Computed values

Within vdW-DF-C09, MgSn3O4 (I4mm, tetragonal) is found to have a formation energy of -1.7 eV per atom.

the ordered Sn0.5Si2Ge1.5C(010) surface (Cm, monoclinic) (thickness t = 5.5 Å) was studied in GGA-PBEsol, where its density of states within about 0.2 eV of the Fermi level equals 0.366 states/eV per atom.

Within GGA-PBE, the ordered Hf0.5Ti0.5O2(100) surface (C2/m, monoclinic) (thickness t = 5.1 Å) is found to have an ionization energy of 6.0 eV.

A neutral selenium monovacancy (site 2 of 2) in ordered Cd0.8Hg0.2Se0.4Te0.6 (Imm2, orthorhombic) (30-site supercell, all Δμ = 0 relative to the elemental phases) was studied in PBE+D3 (remark: doubtful: it includes the strain energy of another functional's geometry), where its formation energy equals 2.6 eV.

Within GGA-PBEsol, the Ta5As4(110) surface (I4/m, tetragonal) (thickness t = 6.9 Å) is found to have a work function of 4.0 eV.

TiMoN (I-4m2, tetragonal) was studied in MACE-MPA-0 (machine-learned potential), where its elastic constant C44 equals 86.86 GPa, its Poisson's ratio (Hill average) equals 0.319, its longitudinal speed of sound in a polycrystal equals 6.585 km/s, its transverse speed of sound in a polycrystal equals 3.394 km/s and its elastic Debye temperature equals 491.4 K.

Within PET-OMAD-S (machine-learned potential), the Si2CGe(11-20) surface (P3m1, trigonal) (thickness t = 6.9 Å) is found to have a surface energy of 0.6 J/m².

The (110) surface of NaAgCl2 (P4/mmm) (8.3 Å film) was studied in GGA-PBEsol, where its calculated smallest direct gap equals 2.779 eV.